Calculated properties

rev-vdW-DF2 predicts that an adlayer of EtCp on Al/Ru-terminated RuAl(110) (A = 1.01 nm²) (remark: not checked against measurements) has a mean formation energy per adsorbate (1.0 per nm², against CH4(g) and H2(g)) of 5.19 eV, a mean formation energy per adsorbate (2.0 per nm², against CH4(g) and H2(g)) of 5.35 eV, a mean formation energy per adsorbate (3.0 per nm², against CH4(g) and H2(g)) of 5.60 eV and a mean formation energy per adsorbate (3.9 per nm², against CH4(g) and H2(g)) of 5.80 eV.